Calculated properties

1. Al-doped wurtzite CdSe (P6₃mc) with 6.25% of the Cd sites replaced by Al (1.1×10²¹ cm⁻³), periodic impurity array (q = 0), undoped r2SCAN+rVV10 latt. params., w/o SOC: HSE06 on r2SCAN geometries (remark: this method missed its lab check) computed dopant-induced band-gap change ΔEg between host-derived band edges -0.147 eV
2. elementary step Mo(NH3)P(PF3)4* → Mo(NH3)P(PF3)3* + PF3* on the Mo/N termination of β-Mo2N(001): RPBE//rev-vdW-DF2 (remark: this method puts whole depositions too far uphill) energy of reaction with all species adsorbed separately -0.44 eV
3. thermal ALD of Ru on Ru(10-11) from Ru(EtCp)2, then O3, doses: 10 Pa for 2 s then 100 Pa for 10 s, with 5 s purges: a mean-field microkinetic model on r2SCAN+rVV10//rev-vdW-DF2 (worse than guessing on published processes) (remark: this model missed its lab check; the model has no sink for the precursor's carbon, so any that stays limits growth; saturation is unsure, as dense layers rebuild the surface; no growth of Ru, with solid RuO2 favoured; that may be false, as this functional puts deposition too far uphill) net areal density of Ru atoms added per cycle at 100 °C 0.00 atoms/nm², net areal density of Ru atoms added per cycle at 200 °C 0.00 atoms/nm²
4. one Si atom on free-standing monolayer 1H-WS2 with one S vacancy in the upper face: r2SCAN+rVV10 (remark: barely checked against measurements) BE at the most stable site (vs. gas-phase atom, positive if bound) 3.75 eV, ΔE_trap at the deepest site (relative to a pristine-sheet adatom, negative if trapped) -2.42 eV